DFT results

With r2SCAN+SOC, we obtain for tetragonal Hf2MnSi2 (P4/mbm, No. 127) an anisotropy constant K of 1.20 MJ/m³, a magnetocrystalline anisotropy energy of 0.61 meV per magnetic atom, an anisotropy field B_a of 8.1 T, a magnetic hardness parameter κ of 3.32 and an upper limit of the energy product of 27 kJ/m³.
With r2SCAN+SOC, we obtain for rhombohedral V2CS (R-3m, No. 166) an anisotropy constant K of -0.098 MJ/m³ and a magnetocrystalline anisotropy energy of -0.014 meV per magnetic atom.
With r2SCAN+SOC, we obtain for tetragonal LaFeSn (P4/nmm, No. 129) an anisotropy constant K of 0.20 MJ/m³ and a magnetocrystalline anisotropy energy of 0.094 meV per magnetic atom.
Calculations on hexagonal YMnCo3B (P6/mmm, No. 191) with r2SCAN+SOC yield an anisotropy constant K of -0.65 MJ/m³ and a magnetocrystalline anisotropy energy of -0.079 meV per magnetic atom.
With r2SCAN+SOC, we obtain for tetragonal Ti2FeCoSb2 (P-4m2, No. 115) an anisotropy constant K of 0.17 MJ/m³ and a magnetocrystalline anisotropy energy of 0.11 meV per magnetic atom.
Calculations on tetragonal Sc5Co4Ru (P4/mmm, No. 123) with r2SCAN+SOC yield an anisotropy constant K of -0.38 MJ/m³.
With r2SCAN+SOC, we obtain for TaV6Ru5 (Immm) an anisotropy constant K of 0.070 MJ/m³ and a magnetocrystalline anisotropy energy of 0.012 meV per magnetic atom.
With r2SCAN+SOC, we obtain for hexagonal TiPdAs (P-62m, No. 189) an anisotropy constant K of -0.040 MJ/m³ and a magnetocrystalline anisotropy energy of -0.012 meV per magnetic atom.
Calculations on tetragonal Co5Ni4Pt4 (I4/m, No. 87) with r2SCAN+SOC yield an anisotropy constant K of 1.95 MJ/m³, a magnetocrystalline anisotropy energy of 0.22 meV per magnetic atom, an anisotropy field B_a of 4.7 T, a magnetic hardness parameter κ of 1.50 and an upper limit of the energy product of 216 kJ/m³.
With r2SCAN+SOC, we obtain for monoclinic Pd3PtAg (C2/m, No. 12) an anisotropy constant K of 4.77 MJ/m³ and a magnetocrystalline anisotropy energy of 0.58 meV per magnetic atom.
Calculations on hexagonal MnRu5 (P-62m, No. 189) with r2SCAN+SOC yield an anisotropy constant K of 0.092 MJ/m³ and a magnetocrystalline anisotropy energy of 0.046 meV per magnetic atom.
With r2SCAN+SOC, we obtain for cubic TiCoCuIn (F-43m, No. 216) an anisotropy constant K of 0.040 MJ/m³ and a magnetocrystalline anisotropy energy of 0.015 meV per magnetic atom.
Calculations on monoclinic CrNiRu (P2_1/m, No. 11) with r2SCAN+SOC yield an anisotropy constant K of 0.039 MJ/m³ and a magnetocrystalline anisotropy energy of 0.0088 meV per magnetic atom.
Calculations on cubic NbMnFeGe (F-43m, No. 216) with r2SCAN+SOC yield an anisotropy constant K of -0.28 MJ/m³ and a magnetocrystalline anisotropy energy of -0.048 meV per magnetic atom.
With r2SCAN+SOC, we obtain for tetragonal Sc2FeAu (P4/mmm, No. 123) an anisotropy constant K of 3.46 MJ/m³ and a magnetocrystalline anisotropy energy of 1.5 meV per magnetic atom.
With r2SCAN+SOC, we obtain for monoclinic Fe2Pd8Au (C2/m, No. 12) an anisotropy constant K of 0.26 MJ/m³, a magnetocrystalline anisotropy energy of 0.13 meV per magnetic atom, an anisotropy field B_a of 1.0 T, a magnetic hardness parameter κ of 0.88 and an upper limit of the energy product of 84 kJ/m³.
Calculations on MnPd12Sn3 (P4/mmm) with r2SCAN+SOC yield an anisotropy constant K of 0.011 MJ/m³ and a magnetocrystalline anisotropy energy of 0.017 meV per magnetic atom.
Calculations on orthorhombic MnFeGa (Pnma, No. 62) with r2SCAN+SOC yield an anisotropy constant K of 0.22 MJ/m³, a magnetocrystalline anisotropy energy of 0.027 meV per magnetic atom, an anisotropy field B_a of 0.33 T, a magnetic hardness parameter κ of 0.31 and an upper limit of the energy product of 358 kJ/m³.
Calculations on tetragonal ScTi2Nb (P4/mmm, No. 123) with r2SCAN+SOC yield an anisotropy constant K of -0.14 MJ/m³.
With r2SCAN+SOC, we obtain for tetragonal MnNi7As2 (I4/mmm, No. 139) an anisotropy constant K of -0.26 MJ/m³ and a magnetocrystalline anisotropy energy of -0.20 meV per magnetic atom.
Calculations on YCo4Si (Cmmm) with r2SCAN+SOC yield an anisotropy constant K of 0.085 MJ/m³ and a magnetocrystalline anisotropy energy of 0.011 meV per magnetic atom.
Calculations on tetragonal VCrGa (I4mm, No. 107) with r2SCAN+SOC yield an anisotropy constant K of 0.041 MJ/m³ and a magnetocrystalline anisotropy energy of 0.0052 meV per magnetic atom.
With r2SCAN+SOC, we obtain for triclinic Li2InVF6 (P1, No. 1) an anisotropy constant K of 0.0026 MJ/m³ and a magnetocrystalline anisotropy energy of 0.0023 meV per magnetic atom.
With r2SCAN+SOC, we obtain for tetragonal MnNi9Al2 (P4/mmm, No. 123) an anisotropy constant K of -0.22 MJ/m³ and a magnetocrystalline anisotropy energy of -0.030 meV per magnetic atom.